First-principles data

formula  case  method  remark  impurity-induced excess boundary resistance (resistance × area) [fΩ m²]  resistance-area product [fΩ m²]  mean electron reflection probability [%]  G/A (Landauer) [×10¹⁵ S/m²]
Ta at the Σ3 (112)[1-10] symmetric tilt grain boundary in fcc Ir  substituting for Ir, 2.76 solute atoms per nm²  PBEsol+SOC + Landauer transport  the same calculation in r2SCAN missed its lab check on pure metals' clean boundaries; the solute hardly binds there; the solute's site lies off the boundary plane; may not be converged  0.14  0.741  58.5  0.7889